Computed values

GGA-PBEsol run on AuCu4Ag2In2 [C2/m] (remark: doubtful: the cell and its end members may not have kept one structure) finished: mixing energy relative to AuAg6In2 and AuCu6In2 in the C2/m structure = 32.92 meV per atom